Simulation summary

optB86b-vdW on r²SCAN geometries run on rhodium aluminide (space group Pm-3m), V solute, chemical potentials bounded by the elemental phases or spontaneous vacancy formation, competing compounds not considered (remark: the same calculation in r2SCAN missed its lab check; this route is in doubt) finished: Q (V_Rh mechanism, equilibrium, Rh-rich, from the most stable site) = 7.18 eV, equilibrium activation energy Q for diffusion via Rh vacancies in the Al-rich limit, measured from its lowest-energy site = 3.31 eV